DFT results

PBEsol on HSE06 geometries gives substitutional Ru in Ge (germanium) (at the measured lattice, charge -1, spin 1/2, about C3v symmetry, nucleus: Ge with 4 Ge at 2.44 to 2.45 Å, 10.16 Å from the atom with the most spin, mean of 3 alike) (remark: sensitive to the k-mesh; the isotropic part lacks core polarization) an isotropic ⁷³Ge hyperfine coupling a of -7.88 MHz and an axial ⁷³Ge hyperfine coupling b (A∥ = a + 2b) of -0.23 MHz.
HSE06 predicts that As on Ge's site next to Si on Ge's site in rutile GeO2 [P42/mnm] (charge 0, spin 1/2, about C2v symmetry, nucleus: Ge with 6 O at 1.86 to 1.91 Å, 3.48 Å from the atom with the most spin, mean of 2 alike) (remark: this charge is never the stable one; the isotropic part lacks core polarization) has an isotropic ⁷³Ge hyperfine coupling a of -17.2 MHz and an axial ⁷³Ge hyperfine coupling b (A∥ = a + 2b) of -0.28 MHz.
PBEsol on HSE06 geometries gives the vanadium interstitial in zinc-blende Si0.5Ge0.5 [F-43m] (an ordered alloy, charge +1, spin 2, about Td symmetry, nucleus: Ge with 4 Si at 2.38 to 2.40 Å, 4.89 Å from the atom with the most spin, mean of 4 alike) (remark: the ground state is unsure; not a gapped ground state in this method; the isotropic part lacks core polarization) an isotropic ⁷³Ge hyperfine coupling a of -2.93 MHz and an axial ⁷³Ge hyperfine coupling b (A∥ = a + 2b) of -0.26 MHz.